Computed values

Within ωB97M-V//ωB97X-D3(BJ), the gas-phase dissociative electron attachment e⁻ + 4-NCC6H4NH2 → C6H6N⁻ (SMILES Nc1cc[c]cc1) + CN (parent molecule: 4-aminobenzonitrile) (remark: not checked against measurements; unsure, as CCSD(T) disagrees) is found to have a thermodynamic energy threshold E_thr at 0 K of 5.17 eV. the gas-phase dissociative ionization e⁻ + InMe → In + CH3⁺ + 2 e⁻ was studied in ωB97M-V//ωB97X-D3(BJ) (remark: not checked against measurements), where its thermodynamic energy threshold E_thr at 0 K equals 11.95 eV. the reaction CrF(g) + e⁻ → Cr⁺(g) + F⁻(g) + e⁻ was studied in B2GP-PLYP-D3(BJ)//ωB97X-D3(BJ) (remark: not checked against measurements), where its thermodynamic energy threshold E_thr at 0 K equals 8.24 eV. Within r2SCAN-D4//ωB97X-D3(BJ), the gas-phase EI fragmentation ZrCl3(NCO) + e⁻ → [ZrCl2(NCO)]⁺ + Cl + 2e⁻ (remark: not checked against measurements) is found to have a thermodynamic energy threshold E_thr at 0 K of 12.53 eV. Within B2GP-PLYP-D3(BJ)//ωB97X-D3(BJ), the gas-phase dissociative ionization e⁻ + MoCl5(NHMe) → MoCl5⁺ + NHMe + 2 e⁻ (remark: not checked against measurements) is found to have a thermodynamic energy threshold E_thr at 0 K of 10.78 eV. the electron-induced dipolar dissociation of gaseous CuF(OH) into F⁻ and Cu(OH)⁺ was studied in B2GP-PLYP-D3(BJ)//ωB97X-D3(BJ) (remark: not checked against measurements), where its thermodynamic energy threshold E_thr at 0 K equals 9.29 eV. Within B2GP-PLYP-D3(BJ)//ωB97X-D3(BJ), the gas-phase dissociative ionization e⁻ + GeCl2(NEt2) → GeCl2 + NEt2⁺ (rearranged) + 2 e⁻ (remark: not checked against measurements) is found to have a thermodynamic energy threshold E_thr at 0 K of 6.38 eV. Within CCSD(T)//ωB97X-D3(BJ), the gas-phase dissociative ionization e⁻ + SnHEt2 → SnHEt⁺ + C2H5 + 2 e⁻ (remark: not checked against measurements) is found to have a thermodynamic energy threshold E_thr at 0 K of 9.50 eV. Within ωB97M-V//ωB97X-D3(BJ), the gas-phase dissociative electron attachment e⁻ + SiH3(nPr) → SiH2(nPr) + H⁻ (remark: not checked against measurements) is found to have a thermodynamic energy threshold E_thr at 0 K of 3.20 eV. Within B2GP-PLYP-D3(BJ)//ωB97X-D3(BJ), the gas-phase dissociative electron attachment e⁻ + IrCp(NH3) → Ir(NH3)⁻ (as loosely held pieces) + Cp (remark: not checked against measurements) is found to have a thermodynamic energy threshold E_thr at 0 K of 2.91 eV. Within B2GP-PLYP-D3(BJ)//ωB97X-D3(BJ), the gas-phase dissociative electron attachment e⁻ + InH3(NCMe) → InH2(NCMe) + H⁻ (NCMe: acetonitrile) (remark: not checked against measurements) is found to have a thermodynamic energy threshold E_thr at 0 K of 2.56 eV. dissociative electron attachment to gas-phase HONO producing NO⁻ and OH (parent molecule: nitrous acid) was studied in ωB97M-V//ωB97X-D3(BJ) (remark: not checked against measurements), where its thermodynamic energy threshold E_thr at 0 K equals 1.95 eV. Within PBE0-D3(BJ)//ωB97X-D3(BJ), the gas-phase ion-pair formation e⁻ + MoOBr3 → MoBr3⁺ + O⁻ + e⁻ (remark: not checked against measurements) is found to have a thermodynamic energy threshold E_thr at 0 K of 13.15 eV. Within r2SCAN-D4//ωB97X-D3(BJ), the gas-phase dissociative ionization e⁻ + Si(SH)3 → Si(SH)2 + SH⁺ + 2 e⁻ (remark: not checked against measurements) is found to have a thermodynamic energy threshold E_thr at 0 K of 12.50 eV. Within CCSD(T)//ωB97X-D3(BJ), the electron-induced dipolar dissociation of gaseous C2F5I into F⁻ and CF2ICF2⁺ (parent molecule: pentafluoroiodoethane) (remark: not checked against measurements) is found to have a thermodynamic energy threshold E_thr at 0 K of 10.45 eV. Within ωB97M-V//ωB97X-D3(BJ), the gas-phase ion-pair formation e⁻ + AsH(iPr) → AsH⁻ + iPr⁺ + e⁻ (remark: not checked against measurements) is found to have a thermodynamic energy threshold E_thr at 0 K of 8.48 eV.